{"compound": "Ba2Cu2Cd2S5", "space_group": "C2/m, No. 12", "method": "DFT-r2SCAN", "elastic constant (C44) [GPa]": 19.8, "elastic constant (C55) [GPa]": 16.7, "elastic constant (C66) [GPa]": 30.7, "elastic constant (C15) [GPa]": 3.8, "elastic constant (C25) [GPa]": 2.8, "elastic constant (C35) [GPa]": -3.5}
{"compound": "LaCo3SiB", "space_group": "P6/mmm, No. 191", "method": "DFT-r2SCAN", "net moment [μB/atom]": 0.00}
{"compound": "La5PtTe2", "space_group": "Pbam", "method": "r²SCAN+rVV10", "nearest neighbours (La–Pt) [Å]": 2.87, "nearest neighbours (La–Te) [Å]": 3.30}
{"compound": "Mg5Rh3", "space_group": "I4/mmm, No. 139", "method": "DFT-r2SCAN", "elastic constant (C11) [GPa]": 186, "elastic constant (C12) [GPa]": 41.4, "elastic constant (C13) [GPa]": 75.0, "elastic constant (C33) [GPa]": 124, "elastic constant (C44) [GPa]": 66.9, "elastic constant (C66) [GPa]": 35.3}
{"compound": "MnCu3", "space_group": "P63/mmc, No. 194", "method": "DFT-r2SCAN", "nearest neighbours (Cu–Cu) [Å]": 2.55, "nearest neighbours (Mn–Cu) [Å]": 2.60}
{"compound": "Ba3U2PuO9", "space_group": "Cm, No. 8", "method": "r²SCAN+U", "energy above hull [meV/atom]": 29, "density [g/cm³]": 8.12}
{"compound": "LiGeSbF6", "space_group": "P3, No. 143", "method": "r²SCAN+rVV10 shifted to the HSE06 gap", "refractive index at long wavelengths": 1.67, "electronic permittivity": 2.78, "refractive index at 589 nm": 1.69, "birefringence at long wavelengths": 0.072, "birefringence at 589 nm": 0.082, "Abbe number": 36}
{"compound": "La8RuAu5", "space_group": "I-4, No. 82", "method": "DFT-r2SCAN", "states at Fermi level with spin-orbit coupling [per eV per atom]": 1.03}
{"compound": "Pd4Ag7Au", "space_group": "P-1, No. 2", "method": "DFT-r2SCAN", "calculated band gap with spin-orbit coupling [eV]": 0.00}
{"compound": "Sr7CaPt2O12", "space_group": "R32", "method": "r²SCAN shifted to the HSE06 gap", "refractive index at long wavelengths": 2.02, "electronic permittivity": 4.10, "refractive index at 589 nm": 2.07, "birefringence at long wavelengths": 0.044, "birefringence at 589 nm": 0.048, "Abbe number": 28}
{"compound": "InSiTe3", "space_group": "P-31m, No. 162", "method": "r²SCAN+rVV10", "elastic constant (C11) [GPa]": 82.0, "elastic constant (C12) [GPa]": 26.2, "elastic constant (C13) [GPa]": 9.6, "elastic constant (C33) [GPa]": 28.8, "elastic constant (C44) [GPa]": 8.3, "elastic constant (C15) [GPa]": 1.7}
{"compound": "Pd2Pt4Au", "space_group": "C2/m, No. 12", "method": "DFT-r2SCAN", "mean Bader charge (Pd) [e]": 0.13, "mean Bader charge (Pt) [e]": -0.05, "mean Bader charge (Au) [e]": -0.05}
{"compound": "CaGaGe", "space_group": "C2/m", "method": "DFT-r2SCAN", "permittivity at 633 nm (ε1)": 13, "permittivity at 633 nm (ε2)": 23}
{"compound": "BaSrMgAsP", "space_group": "Cmc21, No. 36", "method": "r²SCAN+rVV10 shifted to the HSE06 gap", "refractive index at 589 nm (along a)": 3.15, "refractive index at 589 nm (along b)": 3.26, "refractive index at 589 nm (along c)": 3.30}
{"compound": "MgNb4S8", "space_group": "P63/mmc", "method": "DFT-r2SCAN", "volume [Å³/atom]": 19.3}
{"compound": "V3Rh2Pt", "space_group": "P4/mmm", "method": "DFT-r2SCAN", "largest spin moment within a sphere [μB]": 0.80}